Computed values

crystal	symmetry	method	calculated band gap [eV]
Zn5S3SeTe	#21	PBEsol	1.3